atomic S on the Ru(10-11) surface, 1.5 S atoms/nm², most stable site by rev-vdW-DF2 -> height of S above the clean surface's top atoms 1.28 Å, distance from S to the nearest Ru 2.37 Å, Bader charge of S -0.46 e